| compound | system | functional | remark | activation barrier (from the adsorbed state) [eV] | transition-state energy (relative to the separated reactants) [eV] | reverse barrier (from the adsorbed products) [eV] | overall barrier (largest rise from any state to a later one, desorption included) [eV] |
|---|---|---|---|---|---|---|---|
| β-Si3N4(0001) with 6.0 NH2 and 6.0 NH per nm² | reaction N-H* + SiMe3(NMe2) → N-SiMe2(NMe2)* + CH4 (first ligand exchange), 1.50 nm² cell | HSE06-D3(BJ)//r2SCAN+rVV10 | r2SCAN+rVV10 missed its lab check on barriers | 2.44 | 1.82 | 3.05 | 2.44 |
| α-cristobalite SiO$_2$(101) with a single-silanol surface concentration of 4.9 × 10¹⁴ cm⁻² | reaction O-SiH2I* + NH2 → O-SiHI* + NH3 (hydrogen abstraction by a radical; following O-H* + SiH2I2 → O-SiH2I* + HI; the grafted Si is bonded to one O of the surface), 1.63 nm² supercell | HSE06-D3(BJ)//r2SCAN+rVV10 with a ωB97M-V cluster correction | not checked against measurements; depends by tenths of an eV on whether the radical is hydrogen-bonded; depends on whether the radical takes a hydrogen bond | 0.24 | -0.34 | 1.18 | 0.65 |